Calculated properties

TiHfSrBaO6 (No. 47) / r²SCAN / effective mass of electrons 0.71 m_e
Na4GeO3 (No. 9) / r²SCAN / effective mass of electrons 1.62 m_e
VBiMgO5 (No. 14), +2.4% biaxial strain in the (001) plane / GGA-PBEsol (remark: doubtful) / effective mass of electrons 2.76 m_e
Li8S3O (No. 221), +0.75% biaxial strain in the (001) plane / PBEsol+D3(BJ) / effective mass of electrons 0.51 m_e